With r2SCAN+D3(BJ), we obtain for IrSF [P3m1] an energy of formation of -1.00 eV/atom. Experiment gives unstrained Ni5U (Ni5U type (AuBe5 type), cubic, F-43m) a = 6.78 Å (X-ray diffraction). Experiment gives unstrained Ni5U (face-centered cubic, F-43m) a density of 11.31 g/cm³. With r2SCAN, we obtain for AuBe5-type Ni5U (+3% equibiaxial strain in (111)) a lattice constant a of 6.774 Å, a density of 11.38 g/cm³, a mean distance to the nearest neighbour of 2.477 Å, a shortest distance from U to its first shell of neighbours of 2.766 Å, a longest distance from U to its first shell of neighbours of 2.979 Å and a strain normal to the (111) plane of -2.601 %. Calculations on a 2D sheet of SnS2 (under an in-plane biaxial strain of +2.4%) with PET-OMAD-S (machine-learned potential) yield an energy relative to the unstrained cell of 11.40 meV/atom and a mean in-plane stress, positive in tension of 1.891 N/m. Calculations on ordered In0.125Ga0.375Al0.5N [P3m1] (+0.75% [0001] uniaxial strain) with PBEsol yield a hole mass (harmonic mean over directions) of 0.761 m_e, an energy relative to the unstrained cell of 0.633 meV/atom and a uniaxial stress, positive in tension of 2.492 GPa. Calculations on A15 AuV3 [Pm-3n] with BEEF-vdW yield a density of states within about 0.2 eV of the Fermi level of 1.821 states/eV per atom, a shear modulus (Hill average) of 64.75 GPa, a Young's modulus (Hill average) of 174.0 GPa, an elastic constant C11 of 342.5 GPa, an elastic constant C12 of 107.0 GPa and an elastic constant C44 of 42.39 GPa. Calculations on PbV5 [Cmmm] with LDA yield a calculated band gap of 0.00 eV. Calculations on Ir2UGe2 [I4/mmm] with CHGNet 0.3.0 (machine-learned potential) (remark: not the ground state) yield a lowest optical phonon at the zone centre (negative if imaginary) of 19.46 cm⁻¹. With r2SCAN, we obtain for Pt2Co5Ni3 [P3m1] a net moment of 1.20 μB/atom.